compound & space group & case & method & result \\
\hline
Pt3Zr(SO4)4 & P1 & - & HSE06 hybrid DFT & calculated least direct gap 2.20 eV \\
Ti5In2Al & I4/mcm & - & r2SCAN+rVV10 & shear modulus 64 GPa; Young's modulus 161 GPa \\
orthorhombic Cs$_{3}$Y$_{3}$HgCd$_{2}$Se$_{9}$ & Cmcm & - & r2SCAN+rVV10 & density 5.36 g/cm³; energy above competing phases 0 meV/atom; cohesive energy 3.96 eV/atom \\
monoclinic Na$_{2}$Y$_{2}$(PO$_{4}$)$_{2}$(SO$_{4}$) & Cc & - & DD-RSH-CAM with spin-orbit coupling & calculated band gap 9.55 eV \\
tetragonal MgCdSi$_{2}$As$_{4}$ & I$\bar{4}$ & - & HSE06 hybrid DFT & calculated band gap 1.89 eV \\
tetragonal MgNiO$_{2}$ & P4/mmm & - & HSE06 hybrid DFT & calculated band gap 4.74 eV \\
orthorhombic CNSF$_{5}$ (210) & Pnma & - & r2SCAN+rVV10 & surface energy 0.10 J/m² \\
monoclinic ordered Sc$_{0.125}$Ga$_{0.875}$N & Cm & lithium at an interstitial site & the study of a defect (r2SCAN, against HSE06's band edges) & defect's formation energy in mid-gap, under the growth that favours it 0.20 eV; interstitial's formation energy in mid-gap, from its element -0.34 eV \\